Strontium on the lanthanum site (Sr$_{\mathrm{La}}$) in lanthanum chromium germanide (LaCrGe$_{3}$) (space group P6$_{3}$/mmc, no. 194) (x_Sr = 25%) was studied in DFT-PBEsol, where its density of states within about 0.4 eV of the Fermi energy equals 0.350 states/eV per atom, its spin polarisation near the Fermi level equals -14.29 %, its total spin magnetic moment of the cell equals 5.758 μ_B and its largest local magnetic moment (spin contribution) equals 1.636 μ_B. The (110) surface of CdO (space group F-43m) (10.8 Å film) was studied in DFT-PBE, where its electron affinity (EA) equals 5.2 eV. A (0001)-oriented film of magnesium titanate (MgTiO$_{3}$) (t ≈ 9 Å, outermost Mg atoms replaced with Sr) was studied in DFT-PBE (remark: doubtful: the pseudopotential, basis or grid may have caused an error), where its computed direct gap E$_{g}$,dir equals 3.484 eV. sodium copper hafnium selenide (NaCuHf$_{2}$Se$_{5}$) (space group Cmcm, no. 63) was studied in DFT-HSE06, where its computed electronic band gap equals 1.3 eV. Selenium on the phosphorus site (Se$_{\mathrm{P}}$) (next to 1 Si and 3 Zn) in zinc silicon phosphide (ZnSiP$_{2}$) (space group R3m, no. 160) (1 out of 14) was studied in DFT-PBE, where its density of states within about 0.4 eV of the Fermi energy equals 0.155 states/eV per atom. Within DFT (LDA), a neutral Si vacancy (site 2 of 4) in SnSi2Ge3 (space group P3m1) (48-atom cell, from the pure elements) is found to have a ΔE$_{f}$ of 2.5 eV. The (0 1 0) surface plane of Ga$_{5}$P$_{2}$As$_{3}$ (space group Cm, no. 8) (film 7.9 angstroms in thickness) was studied in revPBE, where its electron affinity (EA) equals 3.8 eV. A nanosheet of antimony selenide (Sb$_{2}$Se$_{3}$) (space group Pnma, no. 62) (2-layer-thick film) was studied in HSE06@PBE, where its computed direct gap E$_{g}$,dir equals 1.357 eV. In the lab, bulk Sb2Se3 (Pnma) shows a smallest direct gap of 1.22 eV. Within HSE06@PBE, the (0 0 1) surface plane of zirconium hafnium oxide (ZrHfO$_{4}$) (space group P2/c, no. 13) (film 10.6 angstroms in thickness) is found to have a computed electronic band gap of 5.3 eV. Within DFT-PBE, the (100) surface of In2GaN3 (space group Cmc21) (5.2 Å film) is found to have a mean nearest-neighbor separation of 2.028 angstrom, an extent of the slab's atomic coordinates along the surface normal of 3.362 angstrom and a minimum nearest-neighbour distance of 1.986 angstrom. LiCu2P2 (space group I4/mmm) was studied in DFT-PBE, where its density of states within about 0.4 eV of the Fermi energy equals 0.200 states/eV per atom. Within DFT-PBE, a (110)-oriented film of Cu-Sn compound CuSn$_{4}$ (t ≈ 8 Å, outermost Sn atoms replaced with In) (remark: doubtful) is found to have a vacuum work function of 3.8 eV. Within DFT-HSE06, a nanosheet of PtSnS$_{2}$Se$_{2}$ (space group Pm, no. 6) (1 layer thick) is found to have a computed electronic band gap of 1.7 eV. Within MACE-MPA-0 (machine-learned potential), nitrogen on the carbon site (N$_{\mathrm{C}}$) in hafnium titanium carbide (HfTiC$_{2}$) (space group R$\bar{3}$m, no. 166) (1 out of 14) is found to have a substitutional energy of -2.0 eV. Within DFT-r2SCAN, Ag substituting for Rh in Ru5Rh (space group Pmm2) (25% Ag) is found to have a density of states within about 0.4 eV of the Fermi energy of 0.877 states/eV per atom. Within DFT-PBE, the (0 1 0) surface plane of Al$_{4}$GaP$_{4}$As (space group Cm, no. 8) (film 3.9 angstroms in thickness) is found to have a VBM depth below vacuum of 5.8 eV. Within PBE+D3, a nanosheet of 2H-tin disulfide (2-layer-thick film) is found to have a VBM depth below vacuum of 6.7 eV. In the lab, SnS2 (P-3m1) shows an ionisation energy of 6.44 eV (single crystal, 300 K, slight surface contamination, possible band bending, XPS). Within PBE+D3(BJ), a nanosheet of ZrHfN$_{2}$Cl$_{2}$ (space group R3m, no. 160) (2-layer-thick film) is found to have an electron affinity (EA) of 4.6 eV. The (1 1 0) surface plane of hafnium titanium nitride (HfTi$_{2}$N$_{3}$) (space group I4/mmm, no. 139) (film 4.4 angstroms in thickness) was studied in DFT-PBE, where its vacuum work function equals 2.5 eV. Within DFT-PBE, the (1 1 0) surface plane of trichromium silicide (Cr$_{3}$Si) (space group Fm$\bar{3}$m, no. 225) (film 4.0 angstroms in thickness) (remark: doubtful) is found to have a vacuum work function of 4.6 eV. Measurements on Cr3Si (phase not stated) find a work function of 3.23 eV (1400 K, thermionic emission). A neutral zinc vacancy (V$_{\mathrm{Zn}}$) (site 1 of 3) in cadmium zinc oxide (CdZn$_{3}$O$_{4}$) (space group P3m1, no. 156) (32-atom host supercell, chemical potentials taken from the elemental phases) was studied in revPBE+D3(BJ) (remark: doubtful: it includes the strain energy of another functional's geometry), where its ΔE$_{f}$ equals 5.7 eV. GeC3Si6 (space group Cm) was studied in SevenNet-0 (machine-learned potential), where its cell volume per atom equals 14 Å^3/atom. Within DFT-PBE, TaCu$_{3}$Se$_{3}$S (space group R3m, no. 160) is found to have a highest Γ-point phonon frequency of the simulation cell of 392.8 cm⁻¹ and a mixing energy relative to Cu$_{3}$TaS$_{4}$ and Cu$_{3}$TaSe$_{4}$ in the P$\bar{4}$3m structure of -2.251 meV/atom. Within SevenNet-0+D3(BJ) (machine-learned potential), NaH$_{4}$PO$_{5}$ (space group P2$_{1}$/m, no. 11) is found to have a cell volume per atom of 10 Å^3/atom.